1. cubic LaPtNbO<sub>6</sub> (F-43m, No. 216): r²SCAN volume 13.3 A^3/atom
2. InSbTe (R-3m): r2SCAN+rVV10 magnetic moment 0.00 Bohr magnetons per atom
3. MoGa2As4 (I-4): r²SCAN computed energy band gap 0.00 eV
4. orthorhombic CaPt<sub>2</sub>Ga (Cmcm, No. 63): a learned potential, on a structure that the potential relaxed and DFT didn't mean atomic volume of the structure optimised with a machine-learned potential and not with DFT 17.93 A^3/atom, formation energy from a machine-learning potential on its own relaxed structure without DFT relaxation -0.752 eV per atom, MLP-predicted formation energy with respect to competing phases for a structure relaxed by the MLP only, without DFT 163 meV atom⁻¹